Computed values

Si₃N₄ on polar-face GaN, N atom (bonded to 2 Si at 1.60 to 1.62 Å with an angle of 144°; 2.8 Å from the defect's centre; 3.5 Å into the amorphous Si3N4 from the interface at the Ga face (0001) of GaN) at an N vacancy (charge -1; 5.1 Å into the amorphous Si3N4 from the interface at the Ga face (0001) of GaN) in a stack
functional: PBEsol ΔSCF on HSE06 geometries
remark: atoms' shifts narrowly missed their lab check; one small model of the interface; includes a wider rearrangement of the stack; includes this model's interface dipole
N 1s core-level shift relative to the mean binding energy inside defect-free GaN: -2.34 eV
initial-state component of the N 1s binding-energy shift, referenced to the average peak position inside the pristine GaN: -2.93 eV
final-state contribution to the N 1s binding-energy shift relative to the mean line inside defect-free GaN: 0.59 eV

bare Ru(0001), N atom (in C8H24N4Ta; bonded to 2 C and Ta, and to Ru of the surface; one of 3 alike) of the adsorbed product of the step Ta(NMe2)5 → Ta(NMe2)4* + NMe2*, coverage 0.99 per nm²
functional: PBEsol ΔSCF on r²SCAN+rVV10 geometries
remark: not checked against measurements; the product may have lower forms
N 1s photoemission binding-energy shift ΔEb from N bonded to 2 C and Ta in gas-phase PDMAT (averaged over the molecule's inequivalent atoms of this type), corrected by adding the surface's pre-adsorption work function: 1.34 eV